Calculated properties

| Formula | Symmetry | Case | Theory | Surface energy [J/m2] |
|---|---|---|---|---|
| Sc4AlO3 | P63/mmc | (10-13) surface | r2SCAN meta-GGA | 1.2 |